DFT results

Calculations on PtCd4 (Ccce) with HSE yield a D(E) averaged from about 0.2 eV below to about 0.2 eV above EF of 0.351 states/eV per atom.

Calculations on PbZnBiH (P3m1) with WC yield a D(E) averaged from about 0.2 eV below to about 0.2 eV above EF of 0.111 states/eV per atom.

With rVV10, we obtain for monoclinic C2H12F6N2Si (C2/c) a cell volume per atom of 9.3 Å^3/atom.

Calculations on tetragonal LaMnPdSb2 (P4/nmm) with GGA-PBEsol yield a D(E) averaged from about 0.2 eV below to about 0.2 eV above EF of 0.657 states/eV per atom, an electron spin polarization in an energy window around EF of -28.55 % and a largest single-site spin moment (m_max) of 2.472 μ_B.

With r²SCAN, we obtain for orthorhombic V2Rh3Pt (Cmmm) a D(E) averaged from about 0.2 eV below to about 0.2 eV above EF of 0.922 states/eV per atom.

With HSE06+D3(BJ), we obtain for rhombohedral Bi3S4 (R-3m) (biaxially strained by +1.6% in the (0001) plane) a cell volume per atom of 25.0 Å^3/atom.

Calculations on orthorhombic Ce2GaAl4Si (Amm2) with MS0 yield a D(E) averaged from about 0.2 eV below to about 0.2 eV above EF of 1.172 states/eV per atom.

Calculations on monoclinic C28H16N2 (C2/c) (sheared by +3.6% between the [010] and [001] axes) with non-SCC DFTB+LJ (tight binding) yield a theoretical direct band gap of 1.888 eV.

Calculations on rhombohedral ZnH12TeO9 (R3) with PBEsol+D3 (remark: doubtful) yield a harmonic mean of the directional hole effective masses of 2.795 m_0.

With GGA-PBEsol, we obtain for Cd3Be3Se2Te4 (Cm) a ΔHf of -0.41 eV atom⁻¹.

With r²SCAN, we obtain for rhombohedral Ca4LiSn2 (R-3m) a D(E) averaged from about 0.2 eV below to about 0.2 eV above EF of 0.423 states/eV per atom.

With HSE, we obtain for tetragonal CdPtPd2 (P4/mmm) a Debye temperature from elastic constants of 231.1 K.

With r²SCAN, we obtain for MnCu2Sn (I4/mmm) (remark: not the ground state; doubtful: it includes the strain energy of another functional's geometry) a ΔHf of 0.04 eV atom⁻¹.

With r²SCAN, we obtain for L10 TiIr (-1.6% [110] uniaxial strain) an average transverse strain of 0.613 %.

With r²SCAN, we obtain for orthorhombic Ir3Pd (Pmmn) a D(E) averaged from about 0.2 eV below to about 0.2 eV above EF of 1.438 states/eV per atom, a modulus of rigidity (Hill average) of 106.6 GPa, an aggregate Young's modulus Y (VRH) of 287.9 GPa, a Hill-averaged Poisson ratio of 0.350, a polycrystalline P-wave velocity of 4.840 km/s and a polycrystalline transverse sound velocity of 2.327 km/s.

With r²SCAN, we obtain for monoclinic Ta2Mo5 (C2/m) a cell volume per atom of 16.2 Å^3/atom.